Calculated properties

wurtzite zinc oxide, point defect Re_{Zn}, charge +3, spin 1, about C3v symmetry, nucleus: O with 1 Re at 1.86 Å and 3 Zn at 2.12 to 2.23 Å, 1.86 Å from the atom with the most spin, mean of 3 alike / DFT-HSE06 / p-projected spin magnetization within the atom's PAW sphere 0.043 electrons
monoclinic zirconia [P2₁/c, no. 14], Ti_{Zr}-Fᵢ pair, charge -2, spin 1/2, about C1 symmetry, nucleus: O with 1 Ti at 1.97 Å and 2 Zr at 2.06 to 2.10 Å, 1.97 Å from the atom with the most spin / DFT-HSE06 / p-projected spin magnetization within the atom's PAW sphere -0.010 electrons
hexagonal boron nitride, Al_{B}-Al_{B} pair, at the measured lattice, charge +1, spin 1/2, about C2 symmetry, nucleus: N with 1 B at 1.41 Å and 2 Al at 1.80 Å, with the most spin / DFT-HSE06 / p-projected spin magnetization within the atom's PAW sphere 0.475 electrons
α-alumina [R3̄c, no. 167], Mg_{Al}-N_{O} pair, charge +1, spin 1/2, about C1 symmetry, nucleus: O with 1 N at 1.42 Å, 1 Mg at 1.95 Å and 2 Al at 1.97 to 2.15 Å, 1.42 Å from the atom with the most spin / DFT-HSE06 / p-projected spin magnetization within the atom's PAW sphere 0.067 electrons
HfO2 [Pca21], Mg on Hf's site next to Ta on Hf's site, charge 0, spin 1/2, about C1 symmetry, nucleus: O with 3 Hf at 2.01 to 2.22 Å, 2.58 Å from the atom with the most spin / DFT-HSE06 (remark: this charge is never the stable one; the electron may be partly the host's own) / p-projected spin magnetization within the atom's PAW sphere 0.061 electrons
periclase (magnesium oxide), Ga_{Mg}-V_{Mg} pair, charge +2, spin 3/2, about C2v symmetry, nucleus: O with 5 Mg at 2.09 to 2.20 Å, 2.97 Å from the atom with the most spin, mean of 2 alike / DFT-HSE06 / p-projected spin magnetization within the atom's PAW sphere 0.444 electrons
anatase titanium dioxide, point defect Co_{Ti}, charge +2, spin 3/2, about C1 symmetry, nucleus: O with 1 Co at 1.85 Å and 2 Ti at 1.97 Å, 1.85 Å from the atom with the most spin / DFT-HSE06 (remark: a lower, rearranged state exists) / p-projected spin magnetization within the atom's PAW sphere 0.016 electrons
quartz (silica) [P3₂21, no. 154], point defect Kᵢ, charge 0, spin 1/2, about C1 symmetry, nucleus: O with 2 Si at 1.59 to 1.72 Å and 1 K at 2.46 Å, 1.72 Å from the atom with the most spin / DFT-HSE06 (remark: this charge is never the stable one) / p-projected spin magnetization within the atom's PAW sphere 0.010 electrons
wurtzite GaN [P63mc], Sr on Ga's site, charge 0, spin 1/2, about Cs symmetry, nucleus: N with 4 Ga at 1.92 to 1.96 Å, 2.82 Å from the atom with the most spin, mean of 2 alike / DFT-HSE06 / p-projected spin magnetization within the atom's PAW sphere 0.038 electrons
β-gallium oxide, Cl_{O}-Li_{Ga} pair, charge +1, spin 1, on the Ga site with 4 O at a mean 1.84 Å and the O site with 3 Ga at a mean 1.91 Å, about Cs symmetry, nucleus: O with 3 Ga at 1.86 to 2.04 Å, 2.4 Å from the atom with the most spin, mean of 2 alike / DFT-HSE06 / p-projected spin magnetization within the atom's PAW sphere 0.157 electrons
wurtzite aluminum nitride [P6₃mc, no. 186], point defect Ru_{Al}, charge -1, spin 1, about C3v symmetry, nucleus: N with 3 Al at 1.86 Å and 1 Ru at 2.13 Å, 2.13 Å from the atom with the most spin / DFT-HSE06 (remark: the ground state is unsure) / p-projected spin magnetization within the atom's PAW sphere -0.008 electrons
cubic yttrium oxide, Al_{Y}-N_{O} pair, charge 0, spin 1/2, on the Y site with 6 O at a mean 2.28 Å, about C1 symmetry, nucleus: O with 3 Y at 2.17 to 2.20 Å, 2.83 Å from the atom with the most spin / DFT-HSE06 / p-projected spin magnetization within the atom's PAW sphere 0.039 electrons
ordered Hf₀.₅Zr₀.₅O₂ [Pc, no. 7], point defect S_{O}, polar orthorhombic phase, Hf and Zr in alternate (001) planes, charge +3, spin 1/2, on the O site with 2 Hf and 1 Zr at a mean 2.11 Å, about C1 symmetry, nucleus: O with 2 Hf at 2.11 to 2.43 Å and 2 Zr at 2.24 to 2.27 Å, 2.54 Å from the atom with the most spin / DFT-HSE06 (remark: this charge is never the stable one) / p-projected spin magnetization within the atom's PAW sphere 0.018 electrons
bixbyite indium oxide [Ia3̄, no. 206], point defect Co_{In}, charge -1, spin 3/2, on the In site with 6 O at a mean 2.19 Å, about C2 symmetry, nucleus: O with 1 Co at 2.09 Å and 3 In at 2.16 to 2.19 Å, 2.09 Å from the atom with the most spin, mean of 2 alike / DFT-HSE06 / p-projected spin magnetization within the atom's PAW sphere 0.027 electrons
HfSiO4 [I41/amd], F on O's site next to Ti on Hf's site, charge 0, spin 1/2, about Cs symmetry, nucleus: O with 1 Si at 1.63 Å, 1 Ti at 2.20 Å and 1 Hf at 2.21 Å, 2.2 Å from the atom with the most spin / DFT-HSE06 / p-projected spin magnetization within the atom's PAW sphere -0.002 electrons
Si2N2O [Cmc21], Ni on Si's site, charge +1, spin 5/2, about C1 symmetry, nucleus: N with 2 Si at 1.75 Å and 1 Ni at 1.89 Å, 1.89 Å from the atom with the most spin, mean of 2 alike / DFT-HSE06 / p-projected spin magnetization within the atom's PAW sphere 0.526 electrons